Simulation summary

1. (100) tetragonal calcium copper silicide CaCu9Si2 surface in I41/amd: DFT-r2SCAN surface energy per unit area 1.47 J/m2
2. (111) tetragonal intermetallic Sc2Ni2In surface in P4/mbm, without spin polarization: DFT-r2SCAN surface energy per unit area 1.48 J/m2
3. (101) tetragonal Ag2CuAsSe4 surface in I-4: DFT-r2SCAN surface energy per unit area 0.26 J/m2
4. (10-11) trigonal sodium cadmium sulfide Na2CdS2 surface in P3m1: r2SCAN+rVV10 (remark: may be polar) surface energy per unit area 0.43 J/m2